Crystal	Symmetry	Functional	Mean distance between the germanium site and the 4 closest atoms [angstrom]
GeSi6C	Cm	DFT-PBEsol	2.406